Simulation summary

- YTiSi (100) [P4/nmm], d_slab = 6.1 Å: PET-OMat-S (machine-learned potential) surface energy 1.5 J/m2
- SnSiO4 (010) [Cmmm], d_slab = 9.8 Å: DFT (PBE) surface energy 1.1 J/m2